Computed values

Crystal	Space group	System	Theory	Result
intermetallic Ag2ZnGa	#69	-	PET-MAD-S 1.6 (machine-learned potential)	average volume per atom 16.2 Å3/atom
B2 TiCo	-	+6.75% [001]/[110] shear strain	PBEsol+DMFT	largest screened d-shell local moment in the paramagnetic phase 0.471 Bohr magnetons; highest instantaneous on-site magnetic moment of the d electrons 1.627 Bohr magnetons; mass enhancement m*/m 1.665